DFT results

Np in No. 129
functional: LDA
theoretical band gap: 0.00 eV
measured: band gap 0 eV (β, metallic, no gap)